| crystal | symmetry | method | result |
|---|---|---|---|
| Mg2Pt5ZnB2 | P4/mbm | r2SCAN meta-GGA | unscreened Drude plasma energy 4.71 eV; smallest principal value of unscreened ħω_p 3.36 eV; ħω of the lowest plasmon 15.90 eV; plasmonic figure of merit −ε′/ε″ at 633 nm 0.15; total solar absorptance of an opaque surface 40 %; visible light transmittance of a 10 nm film 25 % |
| HfTiMoAl | F-43m | r2SCAN meta-GGA | unscreened Drude plasma energy 3.56 eV; ħω of the lowest plasmon 17.90 eV; total solar absorptance of an opaque surface 43 %; visible light transmittance of a 10 nm film 21 %; average interband contribution to Im(ε) in the 800–2500 nm range 36 |
| ThNi2H2 | P6/mmm | r2SCAN meta-GGA | unscreened Drude plasma energy 5.31 eV; smallest principal value of unscreened ħω_p 4.72 eV; ħω of the lowest plasmon 12.49 eV; plasmonic figure of merit −ε′/ε″ at 633 nm 0.52; total solar absorptance of an opaque surface 36 %; visible light transmittance of a 10 nm film 29 % |
| Ti3PdN | Imma | r2SCAN meta-GGA | unscreened Drude plasma energy 2.42 eV; smallest principal value of unscreened ħω_p 1.94 eV; ħω of the lowest plasmon 13.53 eV; total solar absorptance of an opaque surface 46 %; visible light transmittance of a 10 nm film 25 %; spectral width of the indefinite-permittivity range 0.00 eV |
| CaAuSb | R3m | r2SCAN+rVV10 | unscreened Drude plasma energy 1.86 eV; smallest principal value of unscreened ħω_p 1.44 eV; ħω of the lowest plasmon 12.43 eV; total solar absorptance of an opaque surface 56 %; visible light transmittance of a 10 nm film 27 %; spectral width of the indefinite-permittivity range 0.00 eV |
| antifluorite diberyllium boride | - | r2SCAN meta-GGA | unscreened Drude plasma energy 9.21 eV; ħω of the lowest plasmon 3.89 eV; width of the transparency window above the plasmon 1.67 eV; plasmonic figure of merit −ε′/ε″ at 633 nm 9.9; total solar absorptance of an opaque surface 5 %; visible light transmittance of a 10 nm film 50 % |
| MgNb2Pt9 | P4/mmm | r2SCAN meta-GGA | unscreened Drude plasma energy 2.11 eV; smallest principal value of unscreened ħω_p 2.02 eV; total solar absorptance of an opaque surface 40 %; visible light transmittance of a 10 nm film 11 %; spectral width of the indefinite-permittivity range 0.00 eV; average interband contribution to Im(ε) in the 800–2500 nm range 36 |
| Ca3RuGa3 | C2/m | r2SCAN meta-GGA | unscreened Drude plasma energy 2.54 eV; smallest principal value of unscreened ħω_p 1.30 eV; ħω of the lowest plasmon 12.74 eV; plasmonic figure of merit −ε′/ε″ at 633 nm 0.11; total solar absorptance of an opaque surface 45 %; visible light transmittance of a 10 nm film 32 % |
| ScFeOs | Imma | r2SCAN meta-GGA | unscreened Drude plasma energy 4.15 eV; smallest principal value of unscreened ħω_p 3.51 eV; ħω of the lowest plasmon 18.45 eV; plasmonic figure of merit −ε′/ε″ at 633 nm 0.11; total solar absorptance of an opaque surface 40 %; visible light transmittance of a 10 nm film 19 % |
| Y2Sc3Si4 | P21/c | r2SCAN meta-GGA | unscreened Drude plasma energy 2.07 eV; smallest principal value of unscreened ħω_p 1.58 eV; ħω of the lowest plasmon 15.33 eV; total solar absorptance of an opaque surface 51 %; visible light transmittance of a 10 nm film 28 %; spectral width of the indefinite-permittivity range 0.00 eV |
| Nb2Mn | I4/mmm | r2SCAN meta-GGA | unscreened Drude plasma energy 5.66 eV; smallest principal value of unscreened ħω_p 4.62 eV; ħω of the lowest plasmon 10.73 eV; total solar absorptance of an opaque surface 36 %; visible light transmittance of a 10 nm film 10 %; spectral width of the indefinite-permittivity range 0.00 eV |
| ZrTl | P4/mmm | r2SCAN meta-GGA | unscreened Drude plasma energy 5.38 eV; smallest principal value of unscreened ħω_p 4.14 eV; ħω of the lowest plasmon 14.13 eV; total solar absorptance of an opaque surface 46 %; visible light transmittance of a 10 nm film 23 %; spectral width of the indefinite-permittivity range 0.00 eV |
| Y2MgPt4Zn3 | P-4m2 | r2SCAN meta-GGA | unscreened Drude plasma energy 5.07 eV; smallest principal value of unscreened ħω_p 4.97 eV; plasmonic figure of merit −ε′/ε″ at 633 nm 0.34; total solar absorptance of an opaque surface 36 %; visible light transmittance of a 10 nm film 31 %; spectral width of the indefinite-permittivity range 0.00 eV |
| pyrite iridium oxide | - | r2SCAN meta-GGA | unscreened Drude plasma energy 3.13 eV; total solar absorptance of an opaque surface 61 %; visible light transmittance of a 10 nm film 69 %; average interband contribution to Im(ε) in the 800–2500 nm range 17 |
| SrCu4Ag8 | I4/mmm | r2SCAN meta-GGA | unscreened Drude plasma energy 6.04 eV; smallest principal value of unscreened ħω_p 5.60 eV; ħω of the lowest plasmon 7.18 eV; plasmonic figure of merit −ε′/ε″ at 633 nm 2.4; total solar absorptance of an opaque surface 21 %; visible light transmittance of a 10 nm film 46 % |
| SrPdAs | I41md | r2SCAN meta-GGA | unscreened Drude plasma energy 3.70 eV; smallest principal value of unscreened ħω_p 3.31 eV; ħω of the lowest plasmon 13.26 eV; total solar absorptance of an opaque surface 54 %; visible light transmittance of a 10 nm film 46 %; spectral width of the indefinite-permittivity range 0.08 eV |